Calculated properties

DFT-r2SCAN run on HfGeSi [Cmcm] finished: formation energy = -0.53 eV/atom
DFT-r2SCAN run on Ga2SiO5 [C2/c] finished: formation energy = -2.31 eV/atom
DFT-r2SCAN run on Pt₂FeAl intermetallic [P4/mmm] finished: formation energy = -0.70 eV/atom
DFT-PBEsol run on magnesium indium telluride MgIn₄Te₄ [R-3m] finished: formation energy = -0.35 eV/atom
DFT-r2SCAN run on barium molybdenum oxide Ba₃Mo₂O₇ [I4/mmm] finished: formation energy = -2.69 eV/atom
DFT-r2SCAN run on Sc4Zr2Ti3Al19 [Pmmm] finished: formation energy = -0.46 eV/atom
DFT-r2SCAN run on lithium titanium nitride Li₉Ti₂₀N₃₀ [C2/m] finished: formation energy = -1.58 eV/atom
DFT-r2SCAN run on LiGaSn intermetallic [P6₃mc] finished: formation energy = -0.28 eV/atom
r2SCANh run on potassium titanium sulfide K₂Ti₂S₅ [C2/c] finished: formation energy = -1.58 eV/atom
r2SCAN+rVV10 run on calcium tin antimonide CaSn₂Sb₂ [R-3m] finished: formation energy = -0.46 eV/atom
r2SCAN+U+rVV10 run on GeTaMoO₆ [P4₂nm] finished: formation energy = -2.44 eV/atom
r2SCAN+U run on trirutile Ta₂VO₆ finished: formation energy = -3.03 eV/atom
r2SCAN+U+rVV10 run on copper oxide Cu₂₃O₁₂ [P222] finished: formation energy = -0.55 eV/atom
DFT-r2SCAN run on rubidium barium vanadium oxide RbBa₂VO₅ [I4/mcm] finished: formation energy = -2.79 eV/atom
DFT-r2SCAN run on iridium tungsten oxide Ir₂W₃O₁₂ [Cmm2] finished: formation energy = -1.72 eV/atom
r2SCANh run on Th3Ni3Sb4 [I-43d] finished: formation energy = -1.08 eV/atom
DFT-r2SCAN run on FeCo2Si3 [Cmmm] finished: formation energy = -0.32 eV/atom
DFT-r2SCAN run on CsBa3HfTa2O9(BO3) [P4bm] finished: formation energy = -3.15 eV/atom
r2SCAN+rVV10 run on 1T-molybdenum disulphide finished: formation energy = -0.70 eV/atom [observed: MoS2 (P63/mmc): formation enthalpy = -276.1 kJ/mol (single crystal, 298 K)]
r2SCAN+rVV10 run on Ba2NdN2 [P-3m1] finished: formation energy = -1.01 eV/atom
r2SCAN+U+rVV10 run on silver nickel fluoride AgNiF₆ [P-1] finished: formation energy = -1.47 eV/atom
r2SCAN+rVV10 run on K2Zr(PO4)2 [P-3] finished: formation energy = -2.85 eV/atom
r2SCAN+rVV10 run on La₄Rh₃ intermetallic [I-43d] finished: formation energy = -0.71 eV/atom
r2SCAN+U run on Cu3VO4 [Pmn21] finished: formation energy = -1.31 eV/atom
DFT-r2SCAN run on Cd5OS4 [I-4m2] finished: formation energy = -0.85 eV/atom
r2SCAN+rVV10 run on Na₃SrBi₄OSe₇ [P1] finished: formation energy = -1.00 eV/atom
r2SCAN+rVV10 run on cesium scandium arsenide CsSc₂As₂ [I4/mmm] finished: formation energy = -1.13 eV/atom
r2SCANh run on Ca16La7Sb8AsO48 [P1] finished: formation energy = -2.78 eV/atom
r2SCAN+rVV10 run on MgSb2Te2 [P-3m1] finished: formation energy = -0.43 eV/atom
DFT-r2SCAN run on Nb₁₆Co₁₆AlGe₁₂Si₃ [I-43m] finished: formation energy = -0.51 eV/atom
DFT-r2SCAN run on Cs2Zn3S4 [Ibam] finished: formation energy = -1.17 eV/atom
DFT-HSE06 run on Na₂CuSbSe₄ [I-4] finished: formation energy = -0.63 eV/atom